First-principles data

formula; space group; theory; net magnetic moment μ [μB per atom]
Rh2S; Fm-3m; r²SCAN; 0.00
InGaAl2N4; P-4m2; r²SCAN; 0.00